Computed values

Pd2As2O7 [C2/m] by r2SCAN meta-GGA => elastic shear modulus 29.4 GPa, Young's modulus E 75.6 GPa, Poisson's ratio σ 0.29, D_calc 5.06 g/cm^3, bulk modulus B 35.4 GPa, universal elastic anisotropy index 8.8
Y2Cu3AuGa4 [P-4m2] by r2SCAN meta-GGA => elastic shear modulus 38.1 GPa, Young's modulus E 102 GPa, Poisson's ratio σ 0.34, D_calc 8.05 g/cm^3, bulk modulus B 105 GPa, universal elastic anisotropy index 0.90
TbRuB2 [Pnma] by r2SCAN meta-GGA => elastic shear modulus 113 GPa, Young's modulus E 284 GPa, Poisson's ratio σ 0.25, D_calc 9.37 g/cm^3, bulk modulus B 192 GPa, universal elastic anisotropy index 0.12
MgCr3O9 [Cc] by r2SCAN+U => elastic shear modulus 20.3 GPa, Young's modulus E 47.4 GPa, Poisson's ratio σ 0.17, D_calc 2.71 g/cm^3, bulk modulus B 22.9 GPa, universal elastic anisotropy index 0.40
LaScPt2Ge2 [P-3m1] by r2SCAN meta-GGA => elastic shear modulus 56.0 GPa, Young's modulus E 146 GPa, Poisson's ratio σ 0.30, D_calc 10 g/cm^3, bulk modulus B 118 GPa, universal elastic anisotropy index 0.59
barium indium oxide (Ba2In2O5) [C2/c] by r2SCAN meta-GGA => elastic shear modulus 49.3 GPa, Young's modulus E 128 GPa, Poisson's ratio σ 0.30, D_calc 6.51 g/cm^3, bulk modulus B 104 GPa, universal elastic anisotropy index 0.32
Sr3CaP3 [P213] by r2SCAN+rVV10 => elastic shear modulus 23.4 GPa, Young's modulus E 59.9 GPa, Poisson's ratio σ 0.28, D_calc 3.49 g/cm^3, bulk modulus B 45.8 GPa, universal elastic anisotropy index 0.56
MgV6O5F19 [P1] by r2SCAN+U+rVV10 => elastic shear modulus 17.2 GPa, Young's modulus E 43.5 GPa, Poisson's ratio σ 0.27, D_calc 3.33 g/cm^3, bulk modulus B 29.8 GPa, universal elastic anisotropy index 5.6